First-principles data

Formula	Space group	Theory	dip position in the reflection spectrum [nm]	Reflectivity at the dip wavelength [%]
Y6AsTe5	C2/m	r²SCAN+rVV10	540	16
Sc$_{5}$MgIr$_{4}$	P4/mmm, tetragonal	DFT (r2SCAN)	390	31
V$_{3}$MoFe$_{2}$	P4/mmm, tetragonal	DFT (r2SCAN)	400	54
YAlGe	I4/mmm, tetragonal	DFT (r2SCAN)	510	47
Cu5Ge2	R-3m	DFT (r2SCAN)	510	14
SrAgInSn$_{2}$	I-4m2, tetragonal	DFT (r2SCAN)	460	54
TbAl$_{2}$Si$_{2}$	P-3m1, trigonal	DFT (r2SCAN)	600	45
BaAg$_{6}$Sn$_{2}$	P4/mmm, tetragonal	DFT (r2SCAN)	710	54
B33 nitinol	Cmcm, orthorhombic	DFT (r2SCAN)	490	49
Ba2Ir2In3	C2/m	DFT (r2SCAN)	540	44
BaPdZnSb$_{2}$	P4/nmm, tetragonal	r²SCAN+rVV10	550	38
Y$_{5}$ScIr$_{6}$	Cmmm, orthorhombic	DFT (r2SCAN)	430	30